Simulation summary

At the r²SCAN level, the (-111) surface of CoNi7Si8 [P-1] (no spin) shows an E_surf of 1.89 J/m2.

According to r²SCAN, a NdPtAl3(100) slab [I4mm] has an E_surf of 1.51 J/m2.

At the r²SCAN level, a MgHgCd2Te4(001) slab [I-42m] shows an E_surf of 0.35 J/m2.

According to r2SCAN+rVV10, an Ag8In7IrTe8Se8(041) slab [C2] has an E_surf of 0.45 J/m2.

At the r²SCAN level, the (110) surface of Cd3ZnO4 [Pmn21] shows an E_surf of 0.98 J/m2.

According to r²SCAN, a La2ZnFeO6(111) slab [C2/m] has an E_surf of 0.84 J/m2.

According to r2SCAN+rVV10, a SrAg2GeSe4(001) slab [I222] has an E_surf of 0.48 J/m2.

According to r2SCAN+rVV10, a BiSc3S6(001) slab [P21/m] has an E_surf of 0.75 J/m2.

At the r²SCAN level, a cubic SrGeO3(100) slab (remark: may be polar) shows an E_surf of 1.28 J/m2.

At the r2SCAN+rVV10 level, a Sc2S(10-17) slab [R-3m] shows an E_surf of 1.28 J/m2.

At the r²SCAN level, a CaYMg6(011) slab [Amm2] shows an E_surf of 0.79 J/m2.

At the r2SCAN+rVV10 level, an alpha-K2ZnBr4(101) slab shows an E_surf of 0.21 J/m2.

At the r²SCAN level, the (021) surface of ScCoAl [Cmcm] shows an E_surf of 1.81 J/m2.

According to r²SCAN, the (011) surface of Ca3In2O6 [Pmc21] has an E_surf of 1.50 J/m2.

According to r²SCAN, a MgInF5(10-2) slab [C2/c] has an E_surf of 0.61 J/m2.

At the r²SCAN level, the (10-14) surface of MgVO3 [R-3] shows an E_surf of 1.05 J/m2.